[DFT-r2SCAN] MgPd6Cu2 (P42/mnm): permittivity at 633 nm (ε1) = -10, permittivity at 633 nm (ε2) = 17